transition-state theory on rev-vdW-DF2//r²SCAN+rVV10 run on amorphous SiO2 with 4.1 OH/nm², reaction O-H* + TiI4 → O-TiI3* + HI, 1.45 nm² periodic slab, gas held at 10 Pa (remark: this method missed its lab check on sticking probabilities; a lower path may exist; one patch of a glass that a learned potential made; the slab has a lower form) finished: log10 of the net turnover frequency in s⁻¹ at 150 °C, neglecting competing reactions = 1.5, log10 of the net turnover frequency in s⁻¹ at 250 °C, neglecting competing reactions = 0.8, log10 of the net turnover frequency in s⁻¹ at 350 °C, neglecting competing reactions = 0.3, log10 of the net turnover frequency in s⁻¹ at 450 °C, neglecting competing reactions = 0.0
r²SCAN run on amorphous In-Ga-Zn-O (In:Ga:Zn = 2:1:1), O atom (bonded to 2 In and 2 Zn; 2.87 Å from the defect) at an O vacancy holding two H (charge 0; as two H on metals; the missing O was bonded to 2 In and 2 Zn; nearest metals Zn at 2.0 Å, In at 2.1 Å, In at 2.2 Å, Zn at 2.5 Å and Zn at 3.4 Å) (remark: not checked against measurements; a learned potential made the glass; with the core hole its sign may differ) finished: initial-state O 1s core-level shift (CLS) from the mean O binding energy in the defect-free film = 0.42 eV, change in the atom's initial-state O 1s binding energy on introducing the defect = 0.20 eV
transition-state theory on rev-vdW-DF2//r²SCAN+rVV10 run on cobalt (0001) with 100% of its fcc hollows filled by adsorbed H, reaction SiMe3(NMe2) → C5H14NSi* + H* (by C-H scission; SiMe3(NMe2) = (dimethylamino)trimethylsilane), 0.84 nm² periodic slab, gas held at 10 Pa (remark: this method missed its lab check on sticking probabilities; another reaction may be faster) finished: Arrhenius activation energy referenced to the adsorbed state at 250 °C = 1.81 eV, log10 of the rate constant from the adsorbed state in s⁻¹ at 250 °C = -4.7, log10 of the reactive uptake coefficient at 250 °C = -16.8
HSE06 on r²SCAN+rVV10 geometries run on polar orthorhombic (Pca21) Hf0.5Zr0.5O2 with La on 6.25% of the cation sites and compensating vacancies on 1.56% of the O sites, (111) film at 0% biaxial strain, one quasi-random Hf15Zr15La2O63 cell, lowest unconstrained path found for polarization reversal in 32 formula units (remark: not checked against measurements) finished: energy barrier to polarisation reversal, ΔEb = 53.1 meV per formula unit
CCSD(T)//ωB97X-D3(BJ) run on electron-impact ion-pair formation from gas-phase TaO(NH2) giving Ta(NH2)⁺ and O⁻ (remark: not checked against measurements; a ground state's spin is unsure) finished: thermochemical onset at 0 K = 13.74 eV
r²SCAN + spin-orbit coupling + Boltzmann transport with a constant mean free path run on MgCu2-type SrAl2, DFT-r2SCAN optimised crystal structure (remark: the same calculation in r2SCAN missed its lab check) finished: apparent carrier concentration from the magnitude of the mean Hall coefficient at 295 K = 1.55 ×10²² cm⁻³, Hall mobility at 295 K divided by the mean free path in nm = 3.03 cm² V⁻¹ s⁻¹
r²SCAN with semicore states run on reduced-density amorphous InGaZnO4 (ρ = 4.75 g cm⁻³), O atom (bonded to 1 In and 2 Zn at 1.89 to 2.07 Å), pristine, quenched model 7 (remark: such values missed their lab check; a learned potential made the glass; the sign means little, as η is near 1) finished: C_Q(¹⁷O) = -3.12 MHz
r²SCAN+rVV10 run on bare W(110), (cyclopentadienyl)tris(dimethylamido)hafnium adsorbed on a full inhibitor layer of benzotriazole (bound by benzotriazole → C6H5N3*; 2.0 per nm²), less one molecule per cell,, 1.48 nm² cell (remark: not checked against measurements) finished: E_ads of the molecule (negative = bound) = -2.42 eV